Computed values

Within r2SCAN, Al3InO4 in Amm2 is found to have a m_h* (harmonic average over directions) of 0.979 m0.
Within HSE06, a Pb-for-Ge substitution in As2 Ge1 La4 in I-42d (1 in 4) is found to have a DOS within ~0.4 eV of E_F of 0.679 states/eV per atom.
The (110) surface of A15 W (4.4 Å film) was studied in HSE03, where its DOS within ~0.2 eV of E_F equals 0.826 states/eV per atom.
Within HSE06, the (100) surface of Ga5 Mn2 in P4/mbm (8.7 Å film) is found to have a vacuum work function of 4.06 eV.